First-principles data

1. α-quartz silica in P3_221, trigonal, H interstitial defect next to B replacing Si, charge +1, spin 1/2, about C1 symmetry, nucleus: O with 1 B at 1.37 Å and 1 Si at 1.63 Å, 2.38 Å from the atom with the most spin: r2SCAN on HSE06 geometries (remark: HSE06, which gave the structure, may spread the hole too far; in a test radical the isotropic part was over 25% off the all-electron value) isotropic ¹⁷O hyperfine coupling a -6.44 MHz, axial ¹⁷O hyperfine coupling b (A∥ = a + 2b) -7.53 MHz
2. baddeleyite-type hafnium oxide, Na replacing Hf, charge -2, spin 1/2, about C1 symmetry, nucleus: O with 2 Hf at 2.04 to 2.10 Å, 1 O at 2.15 Å and 1 Na at 2.36 Å, with the most spin: r2SCAN on HSE06 geometries (remark: this charge is never the stable one; in a test radical the isotropic part was over 25% off the all-electron value) isotropic ¹⁷O hyperfine coupling a -78.5 MHz, axial ¹⁷O hyperfine coupling b (A∥ = a + 2b) -104 MHz